Calculated properties

Calculations on the (111) surface of B2 ScAl (Al termination above Sc and, on the other side, Sc termination above Al) with r2SCAN meta-GGA yield a mean surface energy of 1.67 J/m² and a mean tensile surface stress averaged over directions of 0.8 N/m.